Computed values

Sn3Sb2Te (Fddd, #70), Sn-119 Moessbauer spectrometry / r²SCAN+rVV10 / mean isomer shift δ with respect to CaSnO3 or SnO2 2.74 mm/s
Sn3AuTi5 (Ima2, #46), Sn-119 Moessbauer spectrometry / DFT (r2SCAN) / mean isomer shift δ with respect to CaSnO3 or SnO2 1.70 mm/s
Sn4AuAs3 (R3m, #160), Sn-119 Moessbauer spectrometry / r²SCAN+rVV10 / mean isomer shift δ with respect to CaSnO3 or SnO2 2.33 mm/s
Ca2MgPt2Sn3 (Cm), 119Sn Mössbauer spectrum / DFT (r2SCAN) / mean isomer shift δ with respect to CaSnO3 or SnO2 1.83 mm/s
Sn3Sr14P12 (R3, #146), Sn-119 Moessbauer spectrometry / r²SCAN+rVV10 / mean isomer shift δ with respect to CaSnO3 or SnO2 1.96 mm/s
ScV6Sn4 (R-3m), 119Sn Mössbauer spectrum / DFT (r2SCAN) / mean isomer shift δ with respect to CaSnO3 or SnO2 1.66 mm/s
Ba2In3Sn4 (Cmce), 119Sn Mössbauer spectrum / DFT (r2SCAN) / mean isomer shift δ with respect to CaSnO3 or SnO2 2.38 mm/s
Sn4Ag3CaSr2 (P-4m2, #115), Sn-119 Moessbauer spectrometry / DFT (r2SCAN) / mean isomer shift δ with respect to CaSnO3 or SnO2 2.11 mm/s
Sn3WV12 (Pmmm, #47), Sn-119 Moessbauer spectrometry / DFT (r2SCAN) / mean isomer shift δ with respect to CaSnO3 or SnO2 1.46 mm/s
Sn3Tl2Se6 (C2/m, #12), Sn-119 Moessbauer spectrometry / r²SCAN+rVV10 / mean isomer shift δ with respect to CaSnO3 or SnO2 2.31 mm/s
Sn3TiO8 (Immm, #71), Sn-119 Moessbauer spectrometry / DFT (r2SCAN) / mean isomer shift δ with respect to CaSnO3 or SnO2 0.05 mm/s
Sr5Sn3 (I4/mcm), 119Sn Mössbauer spectrum / DFT (r2SCAN) / mean isomer shift δ with respect to CaSnO3 or SnO2 1.87 mm/s